Computed values

Formula	Symmetry	System	Method	Remark	Result
As2 Hf6 V1(10-10) surface	P-62m	6.4 Å slab	HSE06	-	electron work function 3.64 eV
Ag1 In1 La4	P4/mmm	-	optB86b-vdW	doubtful: it includes the strain energy of another functional's geometry	ΔEf -0.24 eV per atom
Ba2S	P4/nmm	-	r2SCAN+SOC	-	density of states within about 0.4 eV of the Fermi energy 0.758 states/eV per atom
TiTaO4	Cmm2	Pt substituting for Ti (site 2 of 3), 1 in 6	BEEF-vdW	doubtful: it includes the strain energy of another functional's geometry	substitutional energy 6.32 eV
F6 Ta1 Tl1	Fm-3m	-	HSE06	-	calculated minimum direct energy gap 6.671 eV
Ca1 H6 Lu1 Na1	P-6	-	r2SCAN	-	lattice parameter along the a axis 5.748 angstrom; unit-cell edge length c 3.383 angstrom
Al7 Zn2(10-10) surface	P-31m	12.7 Å slab	HISS	-	calculated bandgap 0.00 eV
Au3 Cu1 In2	P4mm	substitutional aluminum on the indium site (next to 6 Au and 4 Cu), sublattice concentration 1/8	r2SCAN	-	substitutional energy -0.44 eV
Ru2 W1 Zn1(110) surface	Fm-3m	8.6 Å slab	HSE06	-	calculated bandgap 0.00 eV
La2 Ni1 O6 Pt1	C2/m	neutral platinum antisite on the lanthanum site, 30-site supercell	PBEsol	not the ground state; doubtful: the moment doesn't fit the electron count, so bands are partly filled on this k-mesh	M_tot per cell 5.544 Bohr magnetons; maximum spin magnetic moment on a single atom 1.372 Bohr magnetons
Cu1 Pd2 V1	-	(110) film, ~8 Å thick, outermost Cu replaced by Au	PBEsol	-	electron work function 4.99 eV
Nb5 Si3	P6_3/mcm	substitutional potassium on the niobium site (8-fold site), sublattice concentration 1/20	PBEsol	-	substitutional energy 6.21 eV